YMnCo [No. 74], (001) in-plane biaxial strain of -1% by DFT-PBEsol → lattice constant a 5.015 Å, lattice constant b 5.146 Å, lattice constant c 6.999 Å, density 7.456 g/cm³, mean distance to the nearest neighbour 2.642 Å, shortest distance from Co to its first shell of neighbours 2.508 Å